Calculated properties

According to r2SCAN, In_Hf near the a-HfO2/a-In3GaZn2O8 interface (interface 2, 0.7 Å into amorphous HfO2, O coordination 8, Fermi energy at the top of the a-In3GaZn2O8 valence band, referenced to tetragonal In and hcp Hf) (remark: one site in one model; includes a wider rearrangement of the stack; not checked against measurements) has a formation energy (charge +1) of 7.62 eV.
At the ωB97M-V on a saddle from the learned potential OrbMol-v2 level, the gas-phase conversion of Co(CH2CHCH2)(CO)3 to CoI(CO)3 via protonolysis by HI with release of CH3CHCH2 (remark: not checked against measurements; DFT didn't confirm this saddle) shows a transition-state electronic energy relative to the separated reactants (triplet path) of 82.2 kJ/mol.
At the r2SCAN level, WC (space group P-6m2) (WC-type, uniaxial tension along [2-1-13], other stress components relaxed) (remark: past the first instability in r2SCAN) shows a transverse strain (perpendicular to the load and to [01-10], at 15% tensile strain) of -2.6 %, a transverse strain (perpendicular to the load and to [01-10], at 17.5% tensile strain) of -3.2 % and a transverse strain (perpendicular to the load and to [01-10], at 20% tensile strain) of -4.0 %.
According to PBEsol on rescaled r²SCAN geometries, decohesion at a (111) layer of interstitial hydrogen atoms in Rh (space group Fm-3m) (Γ_H = 5.33 nm⁻² (1 per 3 primitive 2D cells), cell charge q = 0, cleaved between atomic planes spaced by 2.19 Å) (remark: may be of another magnetic state) has a change in the relaxed work of separation per H atom (its segregation energy from the crystal to the new surface, negative if it embrittles) of -0.79 eV and a relative change in the relaxed work of separation (from the pure crystal's) of -13.9 %.
According to r²SCAN ΔSCF on r²SCAN+rVV10 geometries, an O atom (bonded to H and C, and to Ta of the surface) of intact adsorbed MeOH on amorphous Ta2O5 with 4.7 OH per nm² (coverage 0.79 per nm²) (remark: not checked against measurements; one small patch, and a learned potential made the glass; the surface is metastable, as it has a lower form) has a core-level O 1s binding-energy shift (relative to O bonded to H and C in gaseous MeOH) of -0.30 eV, an initial-state part of the O 1s shift (relative to O bonded to H and C in gaseous MeOH) of 1.61 eV and a final-state (screening) part of the O 1s shift (relative to O bonded to H and C in gaseous MeOH) of -1.91 eV.
At the r2SCAN level, germanium- and cerium-codoped Hf0.5Zr0.5O2, space group Pbcn (No. 60), cation-site fractions 3.12% Ge and 3.12% Ce (zero stress, one Hf15Zr15GeCeO64 special quasirandom structure (SQS)) (remark: not checked against measurements) shows an energy relative to the polar Pca21 phase of 36.0 meV per formula unit.
At the HSE06 level, zinc replacing aluminum complexed with titanium replacing aluminum in wurtzite AlN (charge +1, spin 1/2, about Cs symmetry, nucleus: N with 4 Al at 1.89 to 1.90 Å, 2.93 Å from the atom with the most spin, mean of 2 alike) shows a net p spin on the atom (in its PAW sphere) of 0.032 electrons.
According to PBEsol ΔSCF on r²SCAN+rVV10 geometries, a Si atom (bonded to H and 3 C) of intact adsorbed SiHMe3 on clean Ge(100)-p(2×2) surface with asymmetric dimers (coverage 0.78 × 10¹⁴ cm⁻²) (remark: its lab check passed, but had no case like this) has a core-level Si 2p3/2 binding energy (from the vacuum level of the adsorbate-free surface, calibrated to one measured line) of 105.48 eV.
According to r2SCAN, a Zn atom (bonded to 3 O; to 4 O without the defect; 1.64 Å from the defect) at an O vacancy (charge 0; the missing O was bonded to 1 In and 2 Zn; nearest metals Zn at 1.6 Å, Zn at 1.6 Å, In at 1.9 Å, Zn at 3.3 Å and Zn at 3.4 Å) in amorphous In-Zn oxide (In:Zn = 1:2) (remark: not checked against measurements; a learned potential made the glass; with the core hole its sign may differ) has an initial-state Zn 1s binding-energy shift (relative to its element's mean in the defect-free film) of 1.02 eV and an initial-state Zn 1s binding-energy shift (relative to the same atom without the defect) of 1.09 eV.
According to r²SCAN molecular dynamics, one impact of a neutral 35 eV Ar atom on Mo(110)-(2×1)-O, 0.5 ML O in threefold hollow sites (along the surface normal, aiming point 0.1 Å from the uppermost Mo atom, trajectory missing O 1.1 Å above the top by 1.77 Å and O 1.1 Å above the top by 1.78 Å, 0 K slab, depth d > 0 below the host's highest atom, d < 0 above it) (remark: one trajectory, not a mean) has a depth of the projectile (at 1 fs) of -4.19 Å, a depth of the projectile (at 6 fs) of -3.54 Å, a depth of the projectile (at 11 fs) of -2.89 Å, a depth of the projectile (at 16 fs) of -2.25 Å, a depth of the projectile (at 22.4 fs) of -1.55 Å and a depth of the projectile (at 24.7 fs) of -1.40 Å.
According to rev-vdW-DF2, an ordered monolayer of the aminosilane C8H21NSi (O-H* + R-SiMe2(NMe2) → O-SiMe2R* + HNMe2, R = butyl) on hydroxylated rutile SnO2(110), with 4.7 terminal OH and 4.7 bridging OH per nm² (2-molecule cell, 3.11 molecules/nm²) (remark: this kind of calculation missed its lab check; sensitive to the slab's thickness; such changes were mostly too negative) has a change in work function on coating (the step in the vacuum level, with no band bending) of -0.42 eV.
According to r2SCAN, Se on As's site next to interstitial H in zinc-blende GaAs (space group F-43m) (charge 0) has a Bader charge of Ga (one atom 0.8 Å from the defect's centre) of 0.74 e, a Bader charge of As (mean over 3 atoms 2.5 Å from the defect's centre) of -0.67 e, a Bader charge of Ga (mean over 3 atoms 4.0 Å from the defect's centre) of 0.70 e, a Bader charge of Ga (mean over 3 atoms 4.1 Å from the defect's centre) of 0.73 e and a Bader charge of As (mean over 4 atoms 4.7 Å from the defect's centre) of -0.65 e.
At the r²SCAN-D4/SMD//B3LYP-D4 level, aqueous-phase scission of the silicon–oxygen bond in SiF3-OSi(OH)3 (a molecular model for SiO2) by the OH⁻ ion (4 extra explicit H2O, [etchant] = 1 M, associative pathway) (remark: this method missed its lab check) shows a Gibbs energy of the reactant complex relative to the separated reactants (25 °C) of -36.8 kJ/mol, a Gibbs energy of the first intermediate relative to the separated reactants (adduct, 25 °C) of -36.7 kJ/mol, a Gibbs energy of the second transition state relative to the separated reactants (2 H transfers, 25 °C) of -43.4 kJ/mol, a Gibbs energy of the second intermediate relative to the separated reactants (adduct, 25 °C) of -87.6 kJ/mol, a Gibbs energy of the third transition state relative to the separated reactants (Si-O forms, 25 °C) of -51.8 kJ/mol and a Gibbs energy of the third intermediate relative to the separated reactants (adduct, 25 °C) of -60.3 kJ/mol.
At the r²SCAN on r²SCAN+rVV10 geometries level, a surface O atom (bonded to H and Si, and to Ga of the adsorbate; donating an H bond to O; 0.1 Å below the adsorbate-free surface's top heavy atom) beside the adsorbed product of the step O-GaCl2* + H → O-GaCl* + HCl (earlier: GaCl3 monomer binds at O-H and loses Cl as HCl) on α-cristobalite SiO2(101) surface with 4.9 single silanol groups per nm² (coverage 0.61 × 10¹⁴ cm⁻²) (remark: the product may have lower forms) shows a Bader charge of O (ground state) of -1.45 e and a Bader charge of O (with the core hole, counting its charge) of -1.04 e.
At the HSE06 level, oxygen vacancy in amorphous indium–tin–zinc oxide (In:Sn:Zn atomic ratio 1:1:1) (site mean) (remark: a learned potential made the glass; not checked against measurements) shows a lowest single-hop barrier (charge +2, the vacancy moves) of 0.60 eV.
According to HSE06 ΔSCF on r²SCAN+rVV10 geometries, an N atom (in C4H12NSi; bonded to 2 C and Si; accepting an H bond from O) of the adsorbed product of the step O-H* + SiH2(NEt2)2 → O-SiH2(NEt2)* + HNEt2 on silicon (100) surface (2×1) whose dimers each carry one hydrogen atom and one OH group, with all the groups on the same side of the row (coverage 0.85 × 10¹⁴ cm⁻²) (remark: not checked against measurements; the surface is metastable, as it has a lower form; the product may have lower forms) has a core-level N 1s binding-energy shift (relative to N bonded to 2 C and Si in gaseous SiH2(NEt2)2) of -0.08 eV.